First-principles data

InTi4SbN2 (space group P-6m2); r²SCAN; Sb quadrupolar coupling constant CQ (absolute value): 263 MHz; position of the highest-frequency peak in the antimony NQR spectrum: 78.8 MHz; principal component of the electric field gradient at the nitrogen site: -0.40 ×10²¹ V/m²; EFG asymmetry parameter η at the N site: 0.00; N quadrupolar coupling constant CQ (absolute value): 0.196 MHz; position of the highest-frequency peak in the nitrogen NQR spectrum: 0.147 MHz